Calculated properties

CoCu6Al (space group R-3m, no. 166), (11-20) surface plane, 10.1 Å film; GGA-PBEsol; work function φ 4.87 eV
Ca4S3 (space group R-3m), (10-11) surface, 10.2 Å film; GGA-PBEsol; work function φ 3.72 eV
TlSe-type In0.5Ga0.5Te (space group I4/mcm, no. 140), Si incorporated on the Ga sublattice, 1 in 8; LDA (remark: doubtful: it includes the strain energy of another functional's geometry); ΔE_sub 1.11 eV
FrTl2F7 (space group Cmmm, no. 65), neutral missing F atom (5-fold site), 30-atom cell; r²SCAN-L; theoretical largest energy gap near the Fermi level 2.120 eV; theoretical energy gap between occupied and unoccupied states 0.000 eV
Ti2Mn3Si (space group P63/mmc), (10-10) surface, 4.1 Å film; r²SCAN (remark: doubtful); surface energy σ 2.15 J/m²
ErFe2B2 (space group I4/mmm, no. 139); HSE; net spin moment 1.10 μB/atom
Sc2Se (space group P63/mmc); HSE (remark: doubtful: it includes the strain energy of another functional's geometry); formation enthalpy -1.11 eV per atom
PbO2 (space group Pnma), Cd substituting for Pb, 12.5% Cd; r²SCAN; density of states within about 0.4 eV of the Fermi energy 0.795 states/eV per atom
Ba4Li3AgCu4As8 (space group I-42m); HSE; density of states within about 0.4 eV of the Fermi energy 0.301 states/eV per atom; mixing energy relative to BaAgCuAs2 and BaLiCuAs2 in the P4/nmm structure -6.330 meV/atom
cotunnite-type EuCl2, neutral missing Cl atom (12-fold site), 24-atom cell; HSE (remark: doubtful); theoretical largest energy gap near the Fermi level 1.591 eV
WCuAl (space group P3112); BLYP (remark: doubtful: it includes the strain energy of another functional's geometry); formation enthalpy 0.19 eV per atom
InGaAl4Sb6 (space group Pm, no. 6), Hg incorporated on the In sublattice, 1 in 4; MACE-MPA-0+D3(BJ) (machine-learned potential); ΔE_sub 0.56 eV
YNbAsO (space group P4/nmm, no. 129), (100) surface plane, 9.8 Å film; r²SCAN; mean nearest-neighbour distance 2.388 angstrom; film thickness measured between the outermost atomic centers 8.166 angstrom; separation of the closest pair of atoms 2.115 angstrom
TaW2S4Se2 (space group Cm, no. 8); LDA (remark: doubtful: it includes the strain energy of another functional's geometry); formation enthalpy -0.98 eV per atom
Ti3Ga2N (space group P4132, no. 213), (001) surface plane, 8.5 Å film; GGA-PBEsol; surface energy σ 2.31 J/m²
InGa5TeSe5 (space group Cm, no. 8), nanosheet, 2 layers; r²SCAN+D3(BJ) (remark: doubtful); E_vac − E_CBM 3.81 eV
TaP (space group I41md, no. 109); GGA-PBEsol; theoretical energy gap between occupied and unoccupied states 0.000 eV
LaFe2Si (space group R3m, no. 160), (11-20) surface plane, 5.9 Å film; GGA-PBEsol; surface energy σ 1.85 J/m²
Y2Pd4Sn (space group R-3m, no. 166), (10-11) surface plane, 3.9 Å film; r²SCAN; surface energy σ 1.42 J/m²
1T-HfSe2, Ru incorporated on the Hf sublattice, 25% Ru; PBEsol+DMFT; largest lasting magnetic moment of any d shell in the paramagnetic regime 0.729 Bohr magnetons; largest equal-time local magnetic moment of any d shell 1.617 Bohr magnetons
RuAl6 (space group Cmcm, no. 63), Fe incorporated on the Ru sublattice, 1 in 4; HISS+SOC; density of states within about 0.4 eV of the Fermi energy 0.216 states/eV per atom
K2CuBrCl6 (space group I4/mmm, no. 139); TM; formation enthalpy -1.06 eV per atom
Ti6NO2 (space group P-31m); GGA-PBEsol; density of states within about 0.4 eV of the Fermi energy 0.691 states/eV per atom
Hf6Zr2C3N5 (space group Cm), neutral N vacancy (site 1 of 5), 48-atom cell; r²SCAN; density of states within about 0.4 eV of the Fermi energy 0.245 states/eV per atom